With transition-state theory with Eckart tunneling on CCSD(T)//ωB97X-D3(BJ), we obtain for the gas-phase ligand-exchange reaction In(CH₃)₃ + SiCl₄ → In(CH₃)₂Cl + SiCl₃CH₃ (remark: not checked against measurements; its basis overbinds saddles with such heavy atoms, so the barrier is probably too low) a log10 of the rate constant in cm³ molecule⁻¹ s⁻¹ (100 °C, high-pressure limit) of -29.2, a log10 of the rate constant in cm³ molecule⁻¹ s⁻¹ (200 °C, high-pressure limit) of -26.3, a log10 of the rate constant in cm³ molecule⁻¹ s⁻¹ (300 °C, high-pressure limit) of -24.4 and a log10 of the rate constant in cm³ molecule⁻¹ s⁻¹ (400 °C, high-pressure limit) of -23.0.

Calculations on the gas-phase dissociative ionization e⁻ + ZnCl(OMe) → Zn(OMe) + Cl⁺ + 2 e⁻ with ωB97M-V//ωB97X-D3(BJ) (remark: not checked against measurements) yield a thermochemical threshold energy at 0 K of 17.47 eV.

Calculations on scission of SiF₂* into SiF* and F* on the (011) face of PtSi terminated by Si (axes b < a < c) with harmonic transition-state theory on RPBE//rev-vdW-DF2 yield a log10 of the forward rate constant in s⁻¹ (200 °C) of 3.6, a log10 of the forward rate constant in s⁻¹ (300 °C) of 5.2, a log10 of the forward rate constant in s⁻¹ (400 °C) of 6.3, a log10 of the backward rate constant in s⁻¹ (300 °C, per site at unit coverages) of 2.7 and a log10 of the reaction probability per collision from the gas (300 °C) of -0.2.

With ωB97M-V without VV10//ωB97X-D3(BJ), we obtain for gaseous SnCl4(NH3) (name: amminetetrachlorotin) (remark: not checked against measurements) a mean static electronic polarizability of 15.7 Å³.

Calculations on the aqueous cleavage of the Si-F bond of Si(OSiH3)3-F (a cluster model of fluorinated SiO2) by water (3 further explicit waters, in pure water, associative path) with r2SCAN-D4/SMD//B3LYP-D4 (remark: this method missed its lab check) yield a Gibbs energy of the reactant complex relative to the separated reactants (25 °C) of 20.3 kJ/mol, a Gibbs energy of the first transition state relative to the separated reactants (Si-O forms, 25 °C) of 45.2 kJ/mol, a Gibbs energy of the first intermediate relative to the separated reactants (adduct, 25 °C) of 36.0 kJ/mol, a Gibbs energy of the second transition state relative to the separated reactants (3 H transfers, 25 °C) of 44.8 kJ/mol, a Gibbs energy of the second intermediate relative to the separated reactants (adduct, 25 °C) of 46.5 kJ/mol and a Gibbs energy of the third intermediate relative to the separated reactants (adduct, 25 °C) of 50.5 kJ/mol.

With DD-PBE0 on HSE06 geometries, we obtain for Mo on Hf's site in monoclinic HfO2 (P21/c) (charge -1, spin 3/2, about C1 symmetry, nucleus: Mo with 6 O at 2.02 to 2.24 Å, part of the defect and with the most spin) (remark: transition-metal guests' couplings missed their lab check; the orbital term is left out, and may be large) an isotropic ⁹⁵Mo hyperfine coupling a of 94.5 MHz and an axial ⁹⁵Mo hyperfine coupling b (A∥ = a + 2b) of -2.15 MHz.

With r2SCAN meta-GGA, we obtain for an iridium-for-silicon substitution in α-quartz silicon(IV) oxide (remark: the spin is unsure) a local moment on the Ir atom (charge +2, in its PAW sphere) of 0.47 μB, a local moment on the Ir atom (charge 0, in its PAW sphere) of 1.83 μB, a local moment on the Ir atom (charge -1, in its PAW sphere) of 1.38 μB, a local moment on the Ir atom (charge -2, in its PAW sphere) of 0.76 μB and a local moment on the Ir atom (charge -4, in its PAW sphere) of 0.78 μB.

With ωB97M-V//ωB97X-D3(BJ), we obtain for the reactant complex of the gas-phase reaction Ru(C2H5)Cp(CO)2 + Si(OH)(CH3)(OSiH3)2 → Ru(OSi(CH3)(OSiH3)2)Cp(CO)2 + C2H6 (singlet; second reactant: a molecular model of a silanol beside a methyl; surface modeled: a low-k organosilicate) (remark: not checked against measurements) an enthalpy at 298 K relative to the separated reactants of -28.7 kJ/mol.

With HSE06 hybrid DFT, we obtain for Cl on As's site in zinc-blende AlAs (F-43m) a distance from the Cl atom to its nearest neighbour, Al (charge +2) of 2.58 Å, a displacement of the Cl atom from the lattice site (charge +2) of 0.12 Å, a distance from the Cl atom to its nearest neighbour, Al (charge 0) of 2.33 Å and a displacement of the Cl atom from the lattice site (charge 0) of 0.98 Å.

With r2SCAN+rVV10 on r2SCAN geometries, we obtain for cleavage fracture on a (111) plane decorated with Ag_Al substitutional defects in aluminium (Fm3̄m) (3.63 Ag per nm² or 1 per 4 primitive cells of the plane, neutral cell, cut between atomic planes 2.30 Å apart) (remark: not checked against measurements) a relaxed work of separation (both faces together) of 2.05 J/m².

Calculations on HfCp(NMe2)3 adsorbed on bare CoSi2(111), ending in a Si-Co-Si trilayer (coverage 0.91 per nm², intact) with vdW-DF2 (remark: not checked against measurements) yield an adsorption energy (negative if bound) of -0.47 eV.

With PBE0-D3(BJ)//ωB97X-D3(BJ), we obtain for the gas-phase insertion Pt(CH3)3Cp + SiH2 → Pt(SiH2CH3)(CH3)2Cp (remark: the same calculation in ωB97M-V missed its lab check on transition metals' reaction enthalpies) a reaction enthalpy at 298 K of -365.3 kJ/mol.

Calculations on the gas-phase reaction MoO2F2 + H2 → MoO2HF + HF with ωB97M-V//PBE0-D3(BJ) (remark: not checked against measurements) yield a reaction enthalpy at 298 K of 113.9 kJ/mol, a Gibbs energy of reaction at 298 K and 1 bar of 105 kJ/mol, a Gibbs energy of reaction at 500 K and 1 bar of 99 kJ/mol and a Gibbs energy of reaction at 700 K and 1 bar of 94 kJ/mol.

Calculations on Ir(EtCp)(cod) adsorbed on Ir(111) precovered with 5.6 NH per nm² (1.61 nm² cell, cod: 1,5-cyclooctadiene) with rev-vdW-DF2 (remark: this method missed its lab check on clean surfaces; the layer has a lower arrangement that the search missed; the search may have missed a lower arrangement of the layer) yield an adsorption energy (negative if bound) of -1.13 eV.

With optB88-vdW//rev-vdW-DF2, we obtain for *CHCHCHCHCCHC → *CCHCHCHCCHC + *H over Rh(111) (remark: the same calculation in rev-vdW-DF2 missed its lab check) an activation barrier from the adsorbed reactant of 0.51 eV.

Calculations on an O atom (bonded to C, and to Si of the surface; O-C 1.31 Å, O-surface Si 1.83 Å) of intact adsorbed Cr(CO)6 on bare Si(100), with buckled dimers (p(2×2)) (coverage 0.85 per nm²) with HSE06 ΔSCF on r2SCAN+rVV10 geometries (remark: its lab check passed, but had no case like this; less sure, as electrons probably drifted into a level that the hole pulls down) yield a core-level O 1s binding energy (from the vacuum level of the adsorbate-free surface, calibrated to one measured line) of 537.26 eV.